strontium arsenide Sr$_2$As (space group R$\bar{3}$m), spin-orbit: if heavy by DFT-r2SCAN → phonon contribution to the resistivity at room temperature along the best-conducting axis 44.98 μΩ·cm, ρ$_{max}$/ρ$_{min}$ over crystal directions 5.58, r2SCAN Ziman electron-phonon resistivity at 77 K, SOC-corrected where applicable 13.67 μΩ·cm, (1/ρ)(dρ/dT) of the phonon-limited resistivity at room temperature in r2SCAN with any SOC correction 0.341 % per K, r2SCAN Drude scattering time τ of electrons at room temperature, including any SOC correction 19.0 fs, unscreened plasma frequency (r2SCAN, spin-orbit corrected where applicable) 2.04 eV
Mn-Co-Al compound Mn$_2$CoAl$_3$ (space group P4/mmm) by DFT-PBEsol → phonon contribution to the resistivity at room temperature along the best-conducting axis 19.47 μΩ·cm, unsigned mean current spin polarisation with phonon scattering alone 0.00 %, largest phonon-limited transport spin polarisation along any direction 0.00 %
Fe-Co-Al compound Fe$_5$Co$_4$Al (space group Amm2) by DFT-PBEsol → phonon contribution to the resistivity at room temperature along the best-conducting axis 5.06 μΩ·cm, average transport spin polarization P (phonon scattering only) 87 %, unsigned mean current spin polarisation with phonon scattering alone 87 %, largest phonon-limited transport spin polarisation along any direction 97 %
Ca2Zr2N3 (space group R-3m), spin-orbit: if heavy by DFT-r2SCAN → phonon contribution to the resistivity at room temperature along the best-conducting axis 10.86 μΩ·cm, ρ$_{max}$/ρ$_{min}$ over crystal directions 25.39, r2SCAN Ziman electron-phonon resistivity at 77 K, SOC-corrected where applicable 1.48 μΩ·cm, (1/ρ)(dρ/dT) of the phonon-limited resistivity at room temperature in r2SCAN with any SOC correction 0.425 % per K, r2SCAN Drude scattering time τ of electrons at room temperature, including any SOC correction 17.1 fs, unscreened plasma frequency (r2SCAN, spin-orbit corrected where applicable) 4.23 eV
zirconium niobium nitride Zr$_3$NbN$_4$ (space group Pm$\bar{3}$m) by DFT-PBEsol → phonon contribution to the resistivity at room temperature along the best-conducting axis 20.48 μΩ·cm, ρ$_{max}$/ρ$_{min}$ over crystal directions 1.00, phonon-limited electrical resistivity at 77 K from the Ziman formula 3.18 μΩ·cm, phonon-limited TCR at room temperature 0.384 % per K, Drude scattering time τ at room temperature 3.1 fs, Drude plasma frequency ω$_p$ from PBEsol 8.84 eV
yttrium copper silicide YCu$_4$Si$_3$ (space group P4/mmm), spin-orbit: if heavy by DFT-r2SCAN → phonon contribution to the resistivity at room temperature along the best-conducting axis 8.17 μΩ·cm, ρ$_{max}$/ρ$_{min}$ over crystal directions 1.37, r2SCAN Ziman electron-phonon resistivity at 77 K, SOC-corrected where applicable 1.22 μΩ·cm, (1/ρ)(dρ/dT) of the phonon-limited resistivity at room temperature in r2SCAN with any SOC correction 0.383 % per K, r2SCAN Drude scattering time τ of electrons at room temperature, including any SOC correction 15.0 fs, unscreened plasma frequency (r2SCAN, spin-orbit corrected where applicable) 6.03 eV
niobium technetium nickel boride Nb$_5$TcNi$_2$B$_6$ (space group Amm2) by DFT-PBEsol → phonon contribution to the resistivity at room temperature along the best-conducting axis 23.71 μΩ·cm, ρ$_{max}$/ρ$_{min}$ over crystal directions 1.79, phonon-limited electrical resistivity at 77 K from the Ziman formula 3.06 μΩ·cm, phonon-limited TCR at room temperature 0.425 % per K, Drude scattering time τ at room temperature 15.2 fs, Drude plasma frequency ω$_p$ from PBEsol 3.20 eV
Ba-Sr-Ga compound BaSrGa$_3$ (space group Cmcm) by DFT-r2SCAN → phonon contribution to the resistivity at room temperature along the best-conducting axis 79.76 μΩ·cm
Fe-Co-Ni compound FeCo$_4$Ni (space group P$\bar{6}$) by DFT-PBEsol → phonon contribution to the resistivity at room temperature along the best-conducting axis 3.36 μΩ·cm, average transport spin polarization P (phonon scattering only) 92 %, unsigned mean current spin polarisation with phonon scattering alone 92 %, largest phonon-limited transport spin polarisation along any direction 94 %
titanium molybdenum zinc carbide TiMo$_2$ZnC$_2$ (space group P6$_3$/mmc), spin-orbit: if heavy by DFT-r2SCAN → phonon contribution to the resistivity at room temperature along the best-conducting axis 37.96 μΩ·cm, ρ$_{max}$/ρ$_{min}$ over crystal directions 1.23, r2SCAN Ziman electron-phonon resistivity at 77 K, SOC-corrected where applicable 3.92 μΩ·cm, (1/ρ)(dρ/dT) of the phonon-limited resistivity at room temperature in r2SCAN with any SOC correction 0.455 % per K, r2SCAN Drude scattering time τ of electrons at room temperature, including any SOC correction 12.6 fs, unscreened plasma frequency (r2SCAN, spin-orbit corrected where applicable) 3.10 eV
Ir-Sn-Bi compound Ir$_5$Sn$_6$Bi (space group I4mm) by DFT-r2SCAN → phonon contribution to the resistivity at room temperature along the best-conducting axis 58.09 μΩ·cm
V-Mn-Fe-Co compound VMnFe$_5$Co (space group C2/m) by DFT-PBEsol → phonon contribution to the resistivity at room temperature along the best-conducting axis 16.56 μΩ·cm, average transport spin polarization P (phonon scattering only) -6 %, unsigned mean current spin polarisation with phonon scattering alone 6 %, largest phonon-limited transport spin polarisation along any direction 15 %
magnesium copper germanide MgCu$_2$Ge (space group I4$_1$/amd) by DFT-r2SCAN → phonon contribution to the resistivity at room temperature along the best-conducting axis 7.82 μΩ·cm
Gd-Fe-Ni compound Gd$_2$Fe$_3$Ni$_7$ (space group Cmmm) by DFT-PBEsol → phonon contribution to the resistivity at room temperature along the best-conducting axis 17.02 μΩ·cm, average transport spin polarization P (phonon scattering only) -77 %, unsigned mean current spin polarisation with phonon scattering alone 77 %, largest phonon-limited transport spin polarisation along any direction 90 %
strontium lanthanum selenide SrLaSe$_2$ (space group P4/mmm), spin-orbit: if heavy by DFT-r2SCAN → phonon contribution to the resistivity at room temperature along the best-conducting axis 20.06 μΩ·cm, ρ$_{max}$/ρ$_{min}$ over crystal directions 1.02, r2SCAN Ziman electron-phonon resistivity at 77 K, SOC-corrected where applicable 3.79 μΩ·cm, (1/ρ)(dρ/dT) of the phonon-limited resistivity at room temperature in r2SCAN with any SOC correction 0.350 % per K, r2SCAN Drude scattering time τ of electrons at room temperature, including any SOC correction 14.9 fs, unscreened plasma frequency (r2SCAN, spin-orbit corrected where applicable) 4.02 eV
Sc-Co-Ga-Al compound Sc$_3$CoGa$_2$Al$_9$ (space group P4/mmm), spin-orbit: if heavy by DFT-r2SCAN → phonon contribution to the resistivity at room temperature along the best-conducting axis 10.74 μΩ·cm, ρ$_{max}$/ρ$_{min}$ over crystal directions 4.10, r2SCAN Ziman electron-phonon resistivity at 77 K, SOC-corrected where applicable 1.35 μΩ·cm, (1/ρ)(dρ/dT) of the phonon-limited resistivity at room temperature in r2SCAN with any SOC correction 0.399 % per K, r2SCAN Drude scattering time τ of electrons at room temperature, including any SOC correction 19.1 fs, unscreened plasma frequency (r2SCAN, spin-orbit corrected where applicable) 4.22 eV